First-principles data

the gas-phase reaction Hf(CH3O)(MeCp)2(CH3) + SiH3OSiOSiH3 → Hf(Si(CH3)(OSiH3)2)(CH3O)(MeCp)2 (second reactant: a molecular model of a twofold Si, which is a silylene; surface modeled: silica) was studied in ωB97X-D3(BJ), where its Δ<sub>r</sub>S(298 K, 1 bar) equals -201.5 J/(mol K) and its ΔZPE_rxn equals 9.9 kJ mol⁻¹.
Within RPBE//rev-vdW-DF2, the reaction MoH2Cp2* → MoH2(cyclo[CCHCHCHCH])(Cp)* + H* on Si-terminated tetragonal MoSi2(112) precovered with 7.3 H per nm² (surface cell area 1.65 nm²) (remark: the surface itself rearranges) is found to have an activation energy (E<sub>a</sub>) relative to the adsorbed reactant state of 1.45 eV.
Within LAK on r2SCAN geometries, an In atom (bonded to 5 O; to 4 O without the defect; 3.94 Å from the defect) at an O vacancy with one H 3.7 Å away (charge -1; as H on metal; the missing O was bonded to 1 In and 2 Zn; the metals nearest to the vacant site are In at 1.7 Å, Zn at 1.8 Å, Zn at 1.9 Å, Zn at 2.5 Å and Zn at 3.2 Å) in a-InGaZnO<sub>4</sub> (low density, 5.24 g/cc) (remark: such values missed their lab check, which had only other elements; a learned potential made the glass; metals trap two of the electrons, and in HSE06 such forms are almost never as stable as charge +1; the sign means little, as η is near 1) is found to have a quadrupole coupling constant C_Q of ¹¹⁵In of -189 MHz.
Within RPBE on r2SCAN+rVV10 geometries, an MFM capacitor at V = 0 (film: Pca21 HfO<sub>2</sub> (111), both electrodes: Ru (0001)) (6 cation planes thick, hcp Ru strained to fit the film, abrupt single-domain model, polarization counted from cubic fluorite, with 1/2 O removed and 1/2 F added for each outermost cation at its top interface, polarized toward the top interface) (remark: not checked against measurements) is found to have an out-of-plane internal field E<sub>int</sub> in the film (positive if parallel to the polarization) of 0.8 MV/cm.
An ordered monolayer of the alcohol C4H10O (R-OH → RO* + H*, R = butyl, H* on a surface anion) on unpassivated (110) face of rutile-structured TiO<sub>2</sub> (grafting density 5.23 molecules/nm², 2 per simulation cell) was studied in rev-vdW-DF2 (remark: this kind of calculation missed its lab check; sensitive to the slab's thickness; not every molecule is bonded to the surface; protons moved, so the layer isn't quite the equation's product), where its film thickness from the topmost atom of the uncoated substrate to the topmost atom of the monolayer, ignoring hydrogen equals 6.1 Å.
Within rev-vdW-DF2, the band of the Si-F stretch of F bonded to Ru and Si (mixed with the Si-F stretch of F bonded to Si; one mode per cell) at the reacting site before the step F* + SiF3* → SiF4 (earlier: SiF4 dissociates at its bond to F) on uncovered (0001) face of ruthenium (cell area 1.0 nm²) (remark: not checked against measurements) is found to have an infrared intensity I<sub>⊥</sub> (per cell, field perpendicular to the surface plane) of 21 km/mol.
Within DFT (PBEsol), a lone Ti adatom at a square-microfaceted A step on Pd(111) (remark: the adatom is metastable, as it's lower once it enters or rearranges the surface) is found to have an adatom energy at the step bottom relative to the terrace of -1.121 eV.
Within optB88-vdW//rev-vdW-DF2, the reaction SiHCl3* → SiCl3* + H* on Si-terminated C54-TiSi2(111) precovered with 13.2 F per nm² (1.36 nm² cell) (remark: the same calculation in rev-vdW-DF2 missed its lab check on clean surfaces' barriers; the barrier may be too high, as the path starts above the reactants' lowest state; the surface itself rearranges; counts from the reactant's rearranged layer; the top may be too high, as its layer is in a higher form than the reactant's; the search may have missed a lower arrangement of the layer; may include a further rebuilding of the surface; the layer is metastable) is found to have an E<sub>TS</sub> − E(gas-phase reactant) of 1.69 eV.
Within LAK + Landauer transport, H at the Σ3 (111)[1-10] symmetric tilt grain boundary in bcc W (interstitial, 2.87 solute atoms per nm²) (remark: the same calculation in r2SCAN missed its lab check on pure metals' clean boundaries; may not be converged) is found to have a change in specific resistance relative to the clean grain boundary of 0.13 fΩ m², a specific resistance (resistance × area) of 1.80 fΩ m², an average electron reflection coefficient of 57.1 % and a ballistic Landauer conductance per unit area of 0.3162 ×10¹⁵ S/m².
An O atom (bonded to 3 Ga; 2.31 Å from the defect) at an O vacancy (charge +2; the missing O was bonded to 4 Ga; nearest metals Ga at 2.1 Å, Ga at 2.3 Å, Ga at 2.4 Å, Ga at 2.7 Å and Ga at 3.1 Å) in amorphous oxide of In and Ga in the atomic ratio 1:5 was studied in LAK on r2SCAN geometries (remark: such values missed their lab check; a learned potential made the glass; includes a lasting rearrangement of the glass), where its ¹⁷O quadrupole coupling constant (C_Q) equals 5.81 MHz.
Within PW6B95-D3(BJ)//ωB97X-D3(BJ), the gas-phase ligand exchange SiHCl3 + SnCl4 → SiCl4 + SnHCl3 (remark: not checked against measurements) is found to have an activation enthalpy at 298 K relative to the separated reactants on the singlet surface of 137.0 kJ mol⁻¹.
The nitrogen–aluminum complex (N<sub>O</sub>–Al<sub>Sn</sub>) in tetragonal rutile SnO<sub>2</sub> (charge state +4, C1 symmetry) was studied in DFT (r2SCAN) (remark: the defect has a further local mode, which wasn't calculated), where its ⟨d(N–O)⟩ over 2 O neighbors of the defect N equals 1.267 Å, its ⟨d(Al–O)⟩ over 3 O neighbors of the defect Al equals 1.756 Å and its net μ<sub>spin</sub> equals 0 μ_B.
Within LAK on r2SCAN geometries, an O atom (bonded to 4 In at 2.04 to 2.31 Å) in amorphous oxide of In and Zn in the atomic ratio 2:1 (defect-free quenched configuration #5) (remark: such values missed their lab check; a learned potential made the glass) is found to have a ¹⁷O quadrupole coupling constant (C_Q) of -1.91 MHz.
ZrO<sub>2</sub>:Ga (Pca2₁, 12.5% cation-site substitution, 3.12% of O sites vacant for charge balance) (coherent with the (001) plane of the polar phase at +2% biaxial strain, in its own most stable orientation, one SQS supercell (Zr<sub>28</sub>Ga<sub>4</sub>O<sub>62</sub>)) was studied in DFT (LDA) (remark: not checked against measurements; the best-oriented polar phase is strongly distorted), where its calculated band gap (counting any defect levels) equals 3.74 eV.
A lithium dopant on an osmium site (Li<sub>Os</sub>) in OsAl (Pm-3m, cubic) (chemical potentials bounded by the elemental phases or spontaneous vacancy formation, competing compounds not considered) was studied in optB86b-vdW on r2SCAN geometries (remark: not checked against measurements), where its heat of solution of bulk lithium at the Os-rich limit equals 0.34 eV and its heat of solution of bulk lithium at the Al-rich limit equals -0.39 eV.
Within r2SCAN with semicore states, a Ga atom (bonded to 4 O at 1.80 to 1.91 Å) in amorphous oxide of Ga and Zn in the atomic ratio 2:1 (defect-free quenched configuration #6) (remark: such values missed their lab check; a learned potential made the glass) is found to have a C_Q(⁷¹Ga) of 20.2 MHz.
Within DFT (PBEsol), Mo diffusion along the coincidence interface of Ir(111) with O-terminated α-quartz SiO<sub>2</sub>(0001) (periodic interface cell with 13:4 surface cells, 13.9° between the lattices, SiO<sub>2</sub> strain -0.4% × -0.4%) (remark: the same calculation in r2SCAN missed its lab check; an idealized interface; metastable, as the host can rebuild around the defect) is found to have a total activation energy for diffusion along [-101] of 2.49 eV, a total activation energy for diffusion along [1-21] of 2.49 eV, a minimum activation energy over directions, referenced to bulk diffusion of -2.47 eV and a Q<sub>gb</sub>,min − Q<sub>bulk</sub> + E<sub>seg</sub> of -3.67 eV.
Within r2SCAN with semicore states, a Ga atom (bonded to 4 O at 1.81 to 1.89 Å) in amorphous indium gallium zinc oxide with an atomic ratio of In:Ga:Zn = 2:3:1 (defect-free quenched configuration #3) (remark: such values missed their lab check; a learned potential made the glass) is found to have a C_Q(⁷¹Ga) of -17.9 MHz.
The reaction La-O + HCl → La-Cl + H-O of one molecule with one La-O bond in LaAlO<sub>3</sub> (amorphous) (one representative site: d(La–O) = 2.67 Å, attacked La neighbors 7 O, leaving O neighbors 1 Al + 3 La, ∠La–O–X = 100°, 102°, 103° from this bond) was studied in PBE0-D3(BJ) on r2SCAN+rVV10 geometries (remark: a learned potential made the glass; the molecule falls apart with no barrier), where its calculated E<sub>g</sub> (supercell, Γ, product state) equals 5.94 eV.
An O atom (neighbours Ga at 1.87 Å (which has 4 O), Ga at 1.95 Å (5 O), Ga at 2.02 Å (5 O)) in amorphous oxide of Ga and Zn in the atomic ratio 5:1 (defect-free, melt-quenched sample 8, broadened by 1 eV, energy scale aligned to the experimental peak of ZnO) was studied in r2SCAN with half a core hole (remark: such values missed their lab check; a learned potential made the glass), where its O K-edge onset energy (σ = 0.25 Mb) equals 532.68 eV, its E<sub>centroid</sub> (O K-edge XAS, 528–548 eV) equals 539.23 eV, its 1st peak energy in O K-XANES (of 3 peaks) equals 534.7 eV, its energy of the 2nd of 3 maxima in the oxygen K-edge X-ray absorption spectrum equals 541.4 eV and its position of the 3rd of 3 oxygen K-edge X-ray absorption peaks equals 546.3 eV.
Within PBEsol ΔSCF on r2SCAN+rVV10 geometries, a surface Al atom (bonded to F and 3 O, and to O of the adsorbate; 1.5 Å below the adsorbate-free surface's top heavy atom) beside intact adsorbed AlMe2(OiPr) on amorphous Al2O3 with 7.2 F per nm² (coverage 0.90 per nm²) (remark: its lab check passed, but had no case like this; one small patch, and a learned potential made the glass; the surface is metastable, as it has a lower form; a bond of the surface opens) is found to have an Al 2p3/2 CLS relative to the substrate component of 0.35 eV.
The reaction Cl* + H* → HCl(g) (recombinative desorption) at the two atoms of the upper terrace's last dimer (Si-Cl and Ge-H) on otherwise hydrogen-terminated Si(001) 2x1 surface with rebonded SB-type steps (4.73 nm² surface cell) was studied in HSE06-D3(BJ)//r2SCAN+rVV10 with a ωB97M-V cluster correction (remark: r2SCAN+rVV10 missed its lab check on barriers; no saddle was found), where its ΔE‡ equals 2.74 eV.
Within r2SCAN+rVV10//rev-vdW-DF2, Si<sub>3</sub>H<sub>8</sub>* dissociation into SiH<sub>3</sub>SiH<sub>2</sub>SiH<sub>2</sub>* and H* on Si-terminated NbSi<sub>2</sub>(10-12) with 5.2 preadsorbed I atoms per nm² (surface cell area 1.53 nm²) (remark: the same calculation in rev-vdW-DF2 missed its lab check on clean surfaces' barriers; the surface itself rearranges; the layer rearranges into a higher form than its reference, and a lower one may exist; any barrier to entering the layer is left out; no saddle, as the path falls straight to the products) is found to have an energy of the highest point on the proposed path relative to the gas-phase reactant of -0.49 eV.
A silicon interstitial (Si<sub>i</sub>) in ZB GaAs (most stable configuration on the diffusion path) was studied in hybrid DFT (HSE06) (remark: a rival form or path lies close; the same calculation in r2SCAN missed its lab check), where its lowest principal value of the force dipole tensor at defect charge q = 0 (positive when it dilates the crystal) equals 6.9 eV, its median of the three elastic dipole tensor eigenvalues for the defect with charge 0 (positive when the crystal tends to expand) equals 9.0 eV and its largest principal value of the elastic dipole tensor in charge state 0 (positive for lattice expansion) equals 19.8 eV.